Calculated properties

Q: What does r2SCAN-D4/SMD//B3LYP-D4 give for Si–C bond cleavage by aqueous F⁻ in the low-k organosilicate cluster model SiF3-CH3 (4 further explicit waters, etchant at 1 mol/L, associative path) (remark: this method missed its lab check; the change with temperature is unreliable)?
A: The decadic logarithm of the Eyring–Polanyi rate per bond in s⁻¹ at 80 °C with etchant at 1 mol dm⁻³ is -4.0.

Task: estimate the optB88-vdW//r2SCAN+rVV10 result for the reaction N-H* + SiMe2(nOct)(NMe2) → N-SiMe2(nOct)* + HNMe2 (SiMe2(nOct)(NMe2) = (dimethylamino)dimethyl(octyl)silane) on a-Si3N4 with an areal density of 4.3 per nm² for NH2 and 4.3 per nm² for NH (2.33 nm² cell) (remark: r2SCAN+rVV10 missed its lab check on barriers; its edge-sharing tetrahedra may be unusually reactive; one patch of a glass that a learned potential made; the slab has a lower form).
Answer: activation energy from the adsorbed state 1.45 eV and transition-state energy referenced to the reactants at infinite separation 0.11 eV

Q: What does r2SCAN+rVV10//rev-vdW-DF2 give for the C2H2 adsorbate on the Al/Rh-terminated RhAl(110) facet (remark: the same calculation in rev-vdW-DF2 missed its lab check on binding energies)?
A: The adsorption free energy in the harmonic approximation at 200 °C and 10 Pa is -1.41 eV, the adsorption free energy in the harmonic approximation at 300 °C and 10 Pa is -1.15 eV and the adsorption free energy in the harmonic approximation at 400 °C and 10 Pa is -0.90 eV.

Task: estimate the r2SCAN+rVV10 result for SiH2(NMe2)2 adsorbed on bare W(110) (coverage 0.88 per nm², intact).
Answer: adsorbate net charge from Bader analysis -0.59 e and adsorbate-induced work function change -1.36 eV

Task: estimate the PBE0-D3(BJ)//ωB97X-D3(BJ) result for the dissociation of MoH6 into MoH5 and H in the gas phase (remark: not checked against measurements).
Answer: 0 K bond dissociation energy 2.48 eV

Q: What does rev-vdW-DF2 give for the surface step MoF2* + H* ⟶ MoF* + HF* on tetragonal MoSi2(112) terminated by Si (remark: the surface itself rearranges)?
A: The molybdenum-fluorine distance in the activated complex (bond being broken) is 2.14 Å, the r(F···H) of the newly forming bond in the transition structure is 1.28 Å, the magnitude of the imaginary frequency at the transition state in the rigid-slab approximation is 760 cm^-1, the Bader charge on the adsorbate in the transition state (net) is -0.26 e and the change in forward activation energy on including zero-point energy is -0.08 eV.

Task: estimate the RPBE ΔSCF on r2SCAN+rVV10 geometries result for an O atom (in CO; bonded to C; one of 2 alike) of reacted Mo(CO)6 (split into C4MoO4 (on Ir) and 2 × CO (on Ir)) on bare Ir(111) surface (coverage 0.98 per nm²) (remark: not checked against measurements; other products may be lower).
Answer: shift in oxygen 1s binding energy, referred to the vacuum level by adding the adsorbate-free surface's work function, from that of oxygen bonded to carbon in molybdenum hexacarbonyl vapor -2.21 eV

Q: What does r2SCAN+rVV10 give for gallium and vanadium co-doped ZrO2, monoclinic P21/c polymorph, 6.25% and 6.25% of cation sites respectively (stress-free, one quasi-random Zr28Ga2V2O64 cell)?
A: The effective coordination number of O is 3.1 and the average bond length of O is 2.085 Å.

Q: What does PBE0-D3(BJ) give for gaseous Cr(C2H4)(CO)5?
A: The r_min(Cr–C), centre to ligand is 1.850 Å, the longest Cr–C distance from central atom to ligand is 2.282 Å, the intrinsic atomic orbital partial charge on the central chromium is 0.37 e and the Q_Bader of the central Cr is 1.15 e.

Task: estimate the binary-encounter-Bethe (BEB) theory on Hartree-Fock orbitals with an ωB97M-V threshold result for gaseous SnI4 (name: tin tetraiodide) (remark: not checked against measurements).
Answer: σ_max (total electron-impact ionization) 24.1 Å² and position of the maximum in the electron ionisation cross-section 54 eV

Task: estimate the RPBE on rescaled rev-vdW-DF2 geometries result for C out-diffusion at Si-terminated TaSi2(10-12) (1.0 C atoms/nm², from its most stable site up to 2.15 Å deep to that on the surface) (remark: not checked against measurements).
Answer: overall activation barrier E_a (not ZPE-corrected) 0.52 eV

Q: What does transition-state theory on optB88-vdW//r2SCAN+rVV10 give for H2 adsorbed on pristine Ru(0001) (1.01 nm² cell) (remark: not checked against measurements; the adsorbed molecule has a nearly broken bond)?
A: The k_B T² d ln k_des/dT for molecular desorption at 250 °C is 0.38 eV, the decadic logarithm of the molecular desorption rate constant in s⁻¹ at 150 °C is 10.1, the decadic logarithm of the molecular desorption rate constant in s⁻¹ at 250 °C is 11.0, the decadic logarithm of the molecular desorption rate constant in s⁻¹ at 350 °C is 11.6 and the decadic logarithm of the molecular desorption rate constant in s⁻¹ at 450 °C is 12.0.